Simulation summary

ordered YAl0.5Ga0.5O3 [R3, rhombohedral] by MACE-MPA-0 (machine-learned potential) → mean atomic volume 11 Å³ per atom
ordered Zr0.5Ti0.5SSe [Pm, monoclinic] by optB88-vdW → mean atomic volume 23 Å³ per atom
ordered Sn0.25Si0.5Ge0.25 [R3m, rhombohedral] by GFN1-xTB (tight binding) → mean atomic volume 25 Å³ per atom
ordered PbS0.5Se0.5 [R-3m, rhombohedral] by r2SCAN meta-GGA → mean atomic volume 28 Å³ per atom
WSSe [R3m, rhombohedral] by PBEsol+D3(BJ)-ATM → mean atomic volume 18 Å³ per atom
ordered Hg0.5Zn0.5S [R3m, rhombohedral] by GGA-PBE → mean atomic volume 24 Å³ per atom
Al2GaAs3 [Cc, monoclinic] by GGA-PBEsol → mean atomic volume 23 Å³ per atom
Sc2Ga2SiO8 [C2/m, monoclinic] by GGA-PBEsol → mean atomic volume 11 Å³ per atom